Calculated properties

strontium scandium chromium oxide Sr3ScCrO6 (R-3c, No. 167), barium incorporated on the strontium sublattice, 8.33% Ba doping | GGA-PBEsol (remark: not the ground state) | total spin magnetic moment of the cell 12 Bohr magnetons | max. atomic spin moment ms 2.366 Bohr magnetons
vanadium gallium oxide VGa2O4 (Imma, No. 74), neutral gallium vacancy (4-fold site), cell size N_atoms = 28 | HISS | total spin magnetic moment of the cell 1 Bohr magnetons | max. atomic spin moment ms 2.178 Bohr magnetons